Calculated properties

a shorted capacitor of polar (Pca21) Hf0.5Zr0.5O2 (111) between Pt(111) electrodes, 6 cation planes thick, ordered alloy, fcc Pt strained to fit the film, abrupt single-domain model, polarization counted from cubic fluorite, with W in place of all the outermost cations and 1 O added for each outermost cation at its top interface, polarized away from the top interface, at the interface that the polarization points toward
functional: r2SCAN+rVV10
remark: not checked against measurements; an electrode reconstructed; the film became distorted at an interface
N$_{contacts}$/A for Zr(film)–Pt(electrode): 15.5 per nm²
minimum distance between Zr in the film and Pt in the electrode: 2.85 Å
average Zr–Pt contact length (Zr in the film, Pt in the electrode): 3.32 Å